{"compound": "Si2GeSn", "space_group": "R3m", "system": "(11-20) surface, 6.1 Å film, hydrogen-capped", "method": "revPBE", "CBM depth below vacuum [eV]": 3.1}